{"compound": "In₃Al₄Sb₇", "space_group": "R3m, No. 160", "method": "PBEsol", "cell volume per atom [A^3/atom]": 31.4}
{"compound": "TaCr", "space_group": "Pm3̄m, No. 221", "method": "vdW-DF3-opt2", "cell volume per atom [A^3/atom]": 14.5}